Simulation summary

With DFT-HSE06, we obtain for a regular Si-Si bond with added OH near the interface of SiO2 on Si(001) (model 2) (1.9 angstroms inside the silicon from interface 1) (remark: one site in one model; a lower structure may be missing; not checked against measurements) a passivation reaction energy (negative if exothermic) exchanging atoms with O₂ molecules and H₂ molecules at a Fermi level at mid-gap of Si of -3.38 eV and a ΔE_pass (from H₂O, 1/2 H₂ released, EF at Si midgap, negative if exothermic) of -0.77 eV.